First-principles data

TiHfN2 (#10), neutral vacant N site (VN) (site 1 of 4), supercell size: 24 atoms by DFT (PBE) => electronic density of states near the Fermi level (within about 0.4 eV) 0.434 states/eV per atom
Pb3ZrTi2O9 (Cm), N substituting for O (site 3 of 6), 1 in 18 by RPBE (remark: doubtful: it includes the strain energy of another functional's geometry) => substitutional energy 4.89 eV